Calculated properties

We ran r2SCAN on r2SCAN+rVV10 geometries on a surface Hf atom (bonded to 6 O, and to N of the adsorbate; 0.8 Å below the adsorbate-free surface's top heavy atom) beside intact adsorbed SiH3(NiPr2) on clean (-111) face of HfO2 in the monoclinic phase (coverage 0.76 per nm²) (remark: at best metastable, as a reacted form is lower) and found that its ground-state Bader charge of Hf is 2.64 e and its Bader charge on core-ionised Hf, counting the hole's positive charge is 2.74 e.